Q: What does HISS give for the (100) surface of CdGaNO (Pca21) (11.6 Å film)?
A: The calculated band gap is 2.39 eV.

Q: What does MACE-MPA-0 (machine-learned potential) give for EuCa6 (R-3)?
A: The volume is 42.2 Å³ per atom.

Task: estimate the BLYP result for a (11-20)-oriented film of SrCuAs (~8 Å thick, indexed on the ordered crystal's axes, outermost As replaced by Bi) (remark: doubtful).
Answer: work function 2.70 eV

Q: What does PET-OMat-S (machine-learned potential) give for B5PAs3Sb (R3m)?
A: The bulk modulus is 124 GPa.

Task: estimate the LDA result for PdAuIn2 (P4/mmm).
Answer: density of states within about 0.2 eV of the Fermi level 0.264 states/eV per atom and mean Fermi velocity 9.580 10⁵ m/s

Task: estimate the r2SCAN result for a Sb substitutional on Te in ordered Cs1.5Rb0.5Te (P-4m2) (sublattice concentration 1/8).
Answer: calculated widest gap near the Fermi level 0.930 eV and calculated gap between filled and empty levels 0.514 eV

Task: estimate the LDA result for a neutral vacancy on the Sc sublattice (site 1 of 3) in Y3Sc4InN8 (P-4m2) (relative to the pure elements, supercell of 32 atoms) (remark: doubtful: it includes the strain energy of another functional's geometry).
Answer: formation energy 9.41 eV

Q: What does GW (G0W0@r²SCAN) give for SnZnHg2S4 (P-42m)?
A: The calculated band gap is 0.82 eV.